{"formula": "inward hopping of F atoms at the stepped (211) facet of Rh", "case": "1.4 F/nm², most stable site at depth ≤ 2.15 Å → most stable site at 2.15–4.3 Å depth", "xc": "RPBE on rescaled rev-vdW-DF2 geometries", "remark": "not checked against measurements; a host atom moved far off its site; the saddle leads to a state with a displaced host atom; not the effective barrier, as the route passes a lower minimum that would trap the atom", "energy of the saddle point relative to the starting site, without zero-point energy [eV]": 1.36}